Calculated properties

* Tl2Hg5Te8 (space group I-4m2): r²SCAN+rVV10 magnetic moment per atom 0.00 Bohr magnetons per atom
* RhPS (space group Pbca, orthorhombic): r²SCAN+rVV10 theoretical density 6.03 g/cm3, decomposition energy ΔE_d (compound minus competing phases) 32 meV/atom, cohesive energy 5.01 eV atom⁻¹ [experiment: RhPS (pyrite type): density = 6.14 g/cm³ (298 K, X-ray density)]